DFT results

third saddle point on the path for oxidation of the In-Sb bond of the In(OH)2(H2O)-SbH2 cluster (InSb model) by Br2 in water, 3 further explicit waters, etchant at 1 mol/L, multistep oxidation; at this point: In-Sb breaks / B3LYP-D4/C-PCM / In-Sb distance (bond to the leaving group): 3.666 Å / magnitude of the imaginary frequency: 51 cm-1
the first transition state in the aqueous cleavage of the In-Sb bond of In(OH)2(H2O)-SbH2 (a cluster model of InSb) by water, 3 further explicit waters, in pure water, hydrolysis; at this point: 2 In-O bonds form and In-Sb breaks / B3LYP-D4/C-PCM / In-Sb distance (bond to the leaving group): 3.833 Å / magnitude of the imaginary frequency: 72 cm-1